With DFT-r2SCAN, we obtain for a neutral H interstitial in AlLa2Rh3 in R-3m, No. 166 (supercell of 24 atoms) a maximum host-atom displacement of 0.103 Å. Calculations on a neutral Ga vacancy (next to 4 Al and 8 Ga) in Ga6AlSn in P4/mmm (32-atom cell) with DFT-PBEsol (remark: doubtful) yield a maximum host-atom displacement of 0.410 Å. Calculations on a neutral Ti self-interstitial in HfSe8Te2Ti4 in P-3m1, No. 164 (supercell of 45 atoms) with r²SCAN+D3(BJ) yield a maximum host-atom displacement of 0.072 Å. With DFT-PBEsol, we obtain for a neutral Mn interstitial in K2H2MnOF5 in P21/m (44-atom cell) (remark: not the ground state) a maximum host-atom displacement of 1.421 Å. With DFT-r2SCAN, we obtain for a neutral B interstitial in Ca2Rh3As in R-3m (24-atom cell) a maximum host-atom displacement of 0.612 Å. With DFT-r2SCAN, we obtain for a neutral N vacancy in CaSnN2 in I-42d (32-atom cell) a maximum host-atom displacement of 0.100 Å. Calculations on a neutral Al interstitial in InGa5AlSb7 in Cm (28-atom cell) with DFT-r2SCAN yield a maximum host-atom displacement of 2.664 Å. Calculations on a neutral K self-interstitial in Ag3C6K2N6Na in P-31m, No. 162 (supercell of 54 atoms) with DFT-PBEsol yield a maximum host-atom displacement of 0.295 Å. With DFT-r2SCAN, we obtain for a neutral As interstitial in In2Ga3As4Sb in I-4m2 (30-atom cell) a maximum host-atom displacement of 0.174 Å. With r²SCAN+D3(BJ), we obtain for a neutral Ti self-interstitial in Hf3S4Se4Ti in P-3m1, No. 164 (supercell of 36 atoms) a maximum host-atom displacement of 2.806 Å. With DFT-r2SCAN, we obtain for a neutral vacant Y site (site 2 of 4) in CoIn3Y8 in P63mc, No. 186 (supercell of 24 atoms) a maximum host-atom displacement of 0.197 Å. Calculations on a neutral Ar interstitial in H3ILiN in P21, No. 4 (supercell of 48 atoms) with r²SCAN+D3(BJ) yield a maximum host-atom displacement of 0.897 Å. Calculations on a neutral O self-interstitial in CoO8Sr4Ti in Cmmm, No. 65 (supercell of 28 atoms) with DFT-r2SCAN yield a maximum host-atom displacement of 1.053 Å. With DFT-r2SCAN, we obtain for a neutral Se self-interstitial in AsC2SeTi4 in P-6m2, No. 187 (supercell of 32 atoms) a maximum host-atom displacement of 3.109 Å. With DFT-r2SCAN, we obtain for a neutral vacant C site (site 2 of 4) in C4MoSi3 in P1, No. 1 (supercell of 32 atoms) (remark: doubtful: the cells may differ in a second way, such as a distortion that only some of them made, so their differences needn't come from the stated change) a maximum host-atom displacement of 0.400 Å. With r²SCAN+D3(BJ), we obtain for a neutral H interstitial in BiSF in Pnma (24-atom cell) a maximum host-atom displacement of 0.353 Å. With DFT-r2SCAN, we obtain for a neutral S self-interstitial in Mg3S2Se5Zn4 in R3m, No. 160 (supercell of 42 atoms) a maximum host-atom displacement of 1.300 Å. Calculations on a neutral H interstitial in Eu2SO6 in C2/c (36-atom cell) with DFT-PBEsol yield a maximum host-atom displacement of 0.221 Å. Calculations on a neutral Cu interstitial in Au5Ag2Cu in C2/m (32-atom cell) with DFT-r2SCAN yield a maximum host-atom displacement of 1.091 Å. With DFT-PBEsol, we obtain for a neutral Y self-interstitial in Ba3Nb2O9Y in P-3m1, No. 164 (supercell of 30 atoms) a maximum host-atom displacement of 1.117 Å. With DFT-r2SCAN, we obtain for a neutral Cl self-interstitial in Cl2Cs2F4Rh in I4/mmm, No. 139 (supercell of 36 atoms) a maximum host-atom displacement of 1.702 Å. Calculations on a neutral Li interstitial in rock-salt gallium(III) phosphide (supercell of 32 atoms) with DFT-r2SCAN yield a maximum host-atom displacement of 0.272 Å. Calculations on a neutral K self-interstitial in F6KNaTi in P312, No. 149 (supercell of 27 atoms) with DFT-r2SCAN yield a maximum host-atom displacement of 0.483 Å. With DFT-r2SCAN, we obtain for a neutral Al self-interstitial in Al2ScZr9 in P4/mmm, No. 123 (supercell of 24 atoms) a maximum host-atom displacement of 0.986 Å.